With GGA-PBEsol, we obtain for the band of the bend of NH bonded to C and Si (mixed with the antisymmetric deformation of CH3 bonded to C; the higher in wavenumber of 2 such; one mode per cell) at the reacting site before the step O-H* + O-SiH2(NHtBu)* → (O)2SiH2* + tBuNH2 (earlier: SiH2(NHtBu)2 binds at O-H and loses NHtBu as tBuNH2) on a-InGaZnO₄ (6.9 OH/nm²) (1.2 nm² per periodic cell) (remark: not checked against measurements; one small patch, and a learned potential made the glass) an IR intensity per cell with the field normal to the surface of 0.2 km/mol.
Calculations on the dissociation of adsorbed SiClCH₂CHCH₂ into adsorbed CH₂CHCH₂ and SiCl on Ni/Si-terminated NiSi(010) (lattice parameters b < a < c) with optB88-vdW//rev-vdW-DF2 (remark: not checked against measurements) yield a ΔrE for separately adsorbed species of 0.03 eV.